First-principles data

Within r²SCAN, a Zn substitutional on Pt (Zn_Pt) in L12 Fe₃Pt (with 25% zinc) is found to have a DOS near E_F (about ±0.4 eV) of 0.774 states/eV per atom, a spin polarization near the Fermi level of -69.29 %, a total magnetization of the cell of 36.26 μ_B and a maximum site-projected spin moment of 3.067 μ_B.
Within HSE, neutral O in an interstitial position (Oᵢ) in AuAg₁₄Bi [No. 38] (simulation box of 32 atoms) is found to have a DOS near E_F (about ±0.4 eV) of 0.245 states/eV per atom.
YAu₈Al₄ [No. 12] was studied in GGA-PBEsol, where its DOS near E_F (about ±0.4 eV) equals 0.341 states/eV per atom.
Ti5Ge3 [P63/mcm] was studied in TPSS, where its DOS near E_F (about ±0.4 eV) equals 0.740 states/eV per atom.
A Pb substitutional on Ge (Pb_Ge) (site 2 of 2) in ordered La₄Si₀.₅Ge₂.₅ [No. 82] (1 of 10 replaced) was studied in r²SCAN, where its DOS near E_F (about ±0.4 eV) equals 0.391 states/eV per atom.
Mg₂Sc₂Ir₄B [No. 139] was studied in r2SCAN+SOC, where its DOS near E_F (about ±0.4 eV) equals 0.260 states/eV per atom.
An In substitutional on Bi (In_Bi) (9-fold site) in Ba₁₀Bi₄O₃ [No. 139] (1 of 8 replaced) was studied in r2SCAN+SOC, where its DOS near E_F (about ±0.4 eV) equals 0.389 states/eV per atom.
Within HISS, a neutral O vacancy in Y3O [P6322] (24-atom cell) is found to have a DOS near E_F (about ±0.4 eV) of 0.973 states/eV per atom.